{"compound": "Sr3Ga4", "space_group": "Immm, No. 71", "method": "r2SCAN meta-GGA", "atomic volume [A^3/atom]": 28.8}
{"compound": "Fe13Zn3", "space_group": "Amm2", "method": "r2SCAN meta-GGA", "atomic volume [A^3/atom]": 12.0}
{"compound": "Sr3Fe2O5", "space_group": "Immm, No. 71", "method": "HSE06 hybrid DFT", "calculated smallest direct band-gap energy E_g,dir [eV]": 2.31, "calculated band gap including spin-orbit coupling [eV]": 2.06}
{"compound": "Ni3(AsO4)2", "space_group": "Cmce", "method": "HSE06 hybrid DFT", "ω_max(Γ) in HSE06 without LO-TO splitting [cm⁻¹]": 876, "HSE06-calculated scattering efficiency S of the strongest Raman band above 50 cm⁻¹ [10⁻⁹ per cm and steradian]": 287.3, "total Raman scattering efficiency above 50 cm⁻¹ (HSE06, LO modes excluded) [10⁻⁹ per cm and steradian]": 561.5, "area of the most intense Raman band as a percentage of the total spectral area (HSE06) [%]": 51, "position of the strongest Raman peak (HSE06) [cm⁻¹]": 848}
{"compound": "La3Mg7In4", "space_group": "Immm, No. 71", "method": "r²SCAN+rVV10", "B_0 [GPa]": 46}
{"compound": "Nb2FeB2", "space_group": "P4/mbm, No. 127", "system": "(100) face", "method": "r2SCAN meta-GGA", "specific surface energy [J/m2]": 3.32}
{"compound": "Be2SnGeP4", "space_group": "I-4, No. 82", "method": "r²SCANh, of the electrons alone, at long wavelengths", "birefringence Δn": 0.042, "refractive index n": 3.033}
{"compound": "AuSbS", "space_group": "Pca21, No. 29", "method": "phonons at Γ and the response to a field (r²SCAN+D4)", "static dielectric constant ε_s (AMSET input)": 17.1, "effective polar optical phonon energy ħω_po [meV]": 21}
{"compound": "NaSr3SbO6", "space_group": "R-3c, No. 167", "method": "r²SCAN+rVV10", "formation energy [eV atom⁻¹]": -2.65}
{"compound": "BiZrO4", "space_group": "P-1, No. 2", "method": "r2SCAN meta-GGA", "lattice thermal conductivity along the a axis at room temperature from the Boltzmann transport equation with r2SCAN [W/mK]": 2.50, "b-axis κ_l at room temperature obtained by solving the BTE with the r²SCAN functional [W/mK]": 2.34, "κ_L along c at room temperature (r2SCAN-BTE) [W/mK]": 2.19, "Λ at κ_cum/κ_L = 0.5 (r2SCAN phonon BTE, 300 K) [nm]": 20.7, "Tr(κ_L)/3 of the isotopically pure material at room temperature (BTE, r2SCAN functional) [W/mK]": 2.35, "τ_4ph⁻¹/τ_tot⁻¹ for heat-carrying modes (r2SCAN-BTE, T = 300 K) [%]": 7.5}
{"compound": "Hg2BeTe3", "space_group": "Cc, No. 9", "method": "HSE06 hybrid DFT", "calculated smallest direct band-gap energy E_g,dir [eV]": 1.13, "volumetric mass density [g/cm^3]": 7.27, "energy above the convex hull of competing phases [meV per atom]": 27}
{"compound": "Y2Se5", "space_group": "Cmcm, No. 63", "method": "r²SCAN+rVV10", "volumetric mass density [g/cm^3]": 5.93, "energy above the convex hull of competing phases [meV per atom]": 17, "cohesive energy E_c [eV atom⁻¹]": 4.74, "density of states at the Fermi level [per eV per atom]": 0.14}